Calculated properties

Task: estimate the GAM result for Cu2MnGeSe4 (Pmn21, no. 31).
Answer: net moment 0.62 μB per atom

Task: estimate the LDA+SOC result for Ni3AuCu2 (P6/mmm, no. 191) (remark: doubtful).
Answer: net moment 0.16 μB per atom

Task: estimate the GGA-PBEsol result for Y2Fe3CoGe4 (C222).
Answer: net moment 0.07 μB per atom

Task: estimate the GGA-PBEsol result for ordered Mg0.5Zn0.5VO3 (Amm2, no. 38) (120-degree spiral spin configuration).
Answer: net moment 0.00 μB per atom

Q: What does r2SCAN+SOC give for Mn2Li3Au3 (Pmmm, no. 47) (remark: not the ground state)?
A: The net moment is 1.05 μB per atom.

Q: What does mBJ give for CuCr4AlSe8 (F-43m, no. 216)?
A: The net moment is 0.86 μB per atom.

Task: estimate the r²SCAN result for B2 CoFe (Pm-3m, no. 221) (+4.5% (110) biaxial strain, out-of-plane dimension fixed).
Answer: net moment 2.45 μB per atom
Experiment gives unstrained CoFe (Pm-3m) a saturation moment per atom of 2.5 μB (0 K).

Q: What does BLYP give for PtNi4 (I4/m, no. 87) (+0.8% (001) biaxial strain)?
A: The net moment is 0.56 μB per atom.